monoclinic hafnium dioxide in P2_1/c, no. 14, Si substituting for Hf next to Sr substituting for Hf, charge -1, spin 1/2, about C1 symmetry, nucleus: Si with 5 O at 1.67 to 1.84 Å, part of the defect, 3.0 Å from the atom with the most spin
functional: HSE06
remark: this charge is never the stable one; the isotropic part lacks core polarization
A_iso(²⁹Si): 19.4 MHz
anisotropic HF interaction constant b for ²⁹Si (defined by A∥ = a + 2b): -0.49 MHz

clean anatase TiO2(101), C atom (bonded to 2 O and C) of intact adsorbed CF3COOH, adsorbed at a surface density of 0.86 × 10¹⁴ per cm²
functional: HSE06 ΔSCF on r²SCAN+rVV10 geometries
remark: not checked against measurements; less sure, as electrons probably drifted into a level that the hole pulls down
C 1s core-electron binding energy shift (ΔCEBE) relative to C bound to 2 O and C in an isolated CF3COOH molecule: -1.15 eV

gallium mononitride (GaN), Li substituting for Ga next to the F interstitial, charge -1, atom: N with 1 F at 1.49 Å and 3 Ga at 1.95 to 1.99 Å, 1.5 Å from the defect
functional: PBEsol ΔSCF on r²SCAN geometries
remark: such values missed their lab check
N 1s BE shift vs. pristine crystal: 1.47 eV

monoclinic zirconium oxide, Mn substituting for Zr, charge 0, spin 3/2, about C1 symmetry, nucleus: O with 1 Mn at 2.03 Å and 3 Zr at 2.17 to 2.31 Å, 2.03 Å from the atom with the most spin
functional: r²SCAN on HSE06 geometries
nuclear quadrupole coupling constant of ¹⁷O: -2.80 MHz
atomic spin population (Voronoi partitioning): -0.003 electrons

ScSi(010) slab with one P atom substituted at the Si site 2.1 Å below its Sc-terminated surface, axis convention c < a < b
functional: RPBE on rescaled rev-vdW-DF2 geometries
remark: the same calculation in rev-vdW-DF2 missed its lab check on pure metals; run without spin, though it may be magnetic; reference state: run without spin, though it may be magnetic
impurity segregation energy, E(this site) − E(same site type 5.4 Å deep): 0.01 eV

near-surface diffusion of F deeper into Ni/Si-terminated NiSi(010), b<a<c axes, F at 1.7 atoms per nm², from the minimum-energy site in the 0–2.15 Å depth range to the minimum-energy site in the 2.15–4.3 Å depth range
functional: r²SCAN+rVV10 on rescaled rev-vdW-DF2 geometries
remark: not checked against measurements; metastable, as a structure with a displaced host atom lies lower; a lower route may have been missed; the saddle leads to a state with a displaced host atom; not the effective barrier, as the route passes a lower minimum that would trap the atom
E_TS − E_IS without zero-point energy: 0.73 eV

rhombohedral LaAlO3 in R-3c, F on O's site next to a vacancy of Al, charge -2, atom: O with 1 Al at 1.81 Å and 4 La at 2.39 to 2.75 Å, 2.1 Å from the defect
functional: PBEsol ΔSCF on r²SCAN geometries
remark: such values missed their lab check
O 1s BE shift vs. pristine crystal: -1.04 eV

amorphous InGaZnO_x (In/Ga/Zn molar ratio 10/1/1), Zn atom (bonded to 4 O; 2.81 Å from the defect) at interstitial H (charge +1; as a hydroxyl; nearest metals In at 2.8 Å, Zn at 2.8 Å, In at 2.9 Å, Ga at 3.4 Å and In at 3.7 Å)
functional: r2SCAN
remark: such values missed their lab check; a learned potential made the glass; includes a lasting rearrangement of the glass
nuclear quadrupole coupling constant C_Q of ⁶⁷Zn: 31.8 MHz
asymmetry η_Q of the quadrupole coupling tensor: 0.85

monoclinic gallia, Ca substituting for Ga next to Sn substituting for Ga, charge +1, spin 1/2, on the Ga site with 6 O at a mean 2.00 Å and the Ga site with 6 O at a mean 2.00 Å, about C1 symmetry, nucleus: Ga with 4 O at 1.81 to 1.90 Å, 1.9 Å from the atom with the most spin
functional: PBEsol on HSE06 geometries
remark: the isotropic part lacks core polarization
gallium-69 contact hyperfine constant: -54.0 MHz
⁶⁹Ga anisotropic hyperfine parameter b (A∥ = a + 2b): 1.58 MHz

aqueous cleavage of the Hf-N bond of Hf(NH2)3-NHHf(NH2)3 (a cluster model of a nitrogen-rich nitride of Hf) by HF2⁻, 3 additional explicit waters, etchant concentration 1 mol/L, via initial coordination of the entering group to the metal
functional: LC-ωPBE-D3(BJ)/SMD//B3LYP-D4
remark: this method missed its lab check; the change with temperature is unreliable; the metal has fewer neighbors than in many solids, so may react far more easily than its film; the metal may hold too few waters; ωB97M-V's barriers on metals are below measured ones; forms with a further bridge, which can be much lower, were left out
lg(k/s⁻¹) per bond from Eyring theory at 80 °C and c(etchant) = 1 mol/L: 6.3

the gas-phase silylation Co(acac)2 + SiHCl3 → Co(SiCl3)(acac) + Hacac, Hacac: acetylacetone (enol), acac: acetylacetonate
functional: ωB97X-D3(BJ)
reacting Co-O bond length in reactant 1: 1.95 Å
MBO of the reacting Co–O bond in reactant 1: 0.97
Co partial charge in the first reactant (Hirshfeld scheme): 0.43 e
R_H–Si (reacting bond in reactant 2): 1.47 Å
BO_Mayer(H–Si) of the reacting bond in reactant 2: 0.94

aluminum-doped Si3Ge (P-4m2) containing 1.9×10²⁰ cm⁻³ of substitutional Al_Si (0.521% of that sublattice), ordered alloy, neutral dopants (periodic supercell), site neighbored by 2 Si and 2 Ge, pristine r2SCAN lattice, site symmetry mm2, spin-orbit coupling excluded
functional: LAK on r²SCAN geometries
remark: the same calculation in HSE06 missed its lab check; another form is close in energy, and other methods may prefer it
optical effective mass of holes m*_opt: 0.340 m0
plasma energy E_p without background dielectric screening: 0.874 eV

rock salt AlN with Sr on 8.33% of the cation sites and Zr on 8.33% of the cation sites, stress-free, one quasi-random Al40Sr4Zr4N48 cell
functional: r²SCAN+rVV10
average Bader charge of Al: 2.52 e
average Bader charge of Zr: 2.36 e
average Bader charge of Sr: 1.38 e
average Bader charge of N: -2.41 e

hydroxylated α-Al2O3(0001), with 5.1 terminal OH and 5.1 bridging OH per nm², reaction O-H* + GaMe3 → O-GaMe2* + CH4 (first ligand exchange), 1.37 nm² cell
functional: rev-vdW-DF2//r²SCAN+rVV10
remark: not checked against measurements; includes a rearrangement after desorption
desorption energy E_des of the gaseous product: -0.05 eV

a bilayer of ZrSSe (S-Zr-Se from the bottom) on ZrSe2 sliding from AbC AbC to AbC BcA stacking, sites lettered from the bottom, anions in capitals, strained to a common lattice
functional: optB86b-vdW
remark: not checked against measurements; sensitive to the choice of valence shells
binding energy between the layers in AbC AbC stacking: 22.43 meV/Å^2
interlayer slip barrier from AbC AbC stacking: 33.65 meV per unit cell
sliding energy barrier per unit area, starting from AbC AbC stacking: 2.786 meV/Å^2
energy barrier for sliding out of AbC BcA stacking: 2.46 meV per unit cell
τ_max for interlayer sliding out of AbC AbC stacking: 490 MPa

rutile GeO2 in P42/mnm, Cd on Ge's site, charge 0, spin 1, about D2h symmetry, nucleus: Cd with 6 O at 2.04 to 2.06 Å, part of the defect and with the most spin
functional: HSE06
remark: the isotropic part lacks core polarization
principal component of the ¹¹¹Cd A tensor smallest in absolute value: 417 MHz
principal component of the ¹¹¹Cd A tensor intermediate in absolute value: 419 MHz
cadmium-111 principal hyperfine constant largest in magnitude: 450 MHz